Computed values

A surface Ta atom (bonded to 5 N, and to C of the adsorbate; 0.6 Å below the adsorbate-free surface's top heavy atom) beside intact adsorbed pyridine on clean cubic TaN(100) in a distorted geometry (coverage 0.65 per nm²) was studied in r²SCAN+rVV10 (remark: the thin slab distorts; the surface is metastable, as it has a lower form), where its smallest bond length d(Ta–N) equals 2.17 Å, its longest Ta–N bond equals 2.28 Å and its d(Ta–C_ads) equals 2.32 Å.